- LaPdIn3 in I4mm: MACE-MPA-0 (machine-learned potential) shear modulus (Hill average) 16.65 GPa, Young's modulus (Hill average) 45.91 GPa, elastic constant C11 80.40 GPa, elastic constant C12 43.94 GPa, elastic constant C13 61.54 GPa, elastic constant C33 78.10 GPa
- Rh₂SrAs₂ in I4/mmm, no. 139: DFT (PBEsol) volume 19.3 Å³/atom